{"compound": "bare β-Si3N4(0001)", "system": "surface N atom (bonded to 2 Si, and to Si of the adsorbate; 0.2 Å below the adsorbate-free surface's top heavy atom) beside reacted SiH2(NEt2)2 (split into C8H21N2Si (on N and Si) and H (on Si)), coverage 0.67 per nm²", "method": "r²SCAN+rVV10", "remark": "the surface is metastable, as it has a lower form; other products may be lower", "N–Si bond length [angstrom]": 1.76, "substrate–adsorbate bond distance d(N–Si) [angstrom]": 1.71}